With HSE12s+SOC, we obtain for Na5BiF8 in C2/m (on the lattice of Ag5BiF8) a calculated direct band gap of 5.487 eV.

With LAK, we obtain for Y2TiNbGe2 in P-4m2, No. 115 (constrained to the Sc2TiNbGe2 lattice) a calculated electronic band gap of 0.00 eV.